First-principles data

TiYAl2O6 (space group P4/mmm)
functional: BLYP
net magnetic moment μ: 0.10 μB/atom

Ge5Si7 (space group Pmm2)
functional: rVV10
remark: doubtful
electron effective mass m*: 0.28 m_e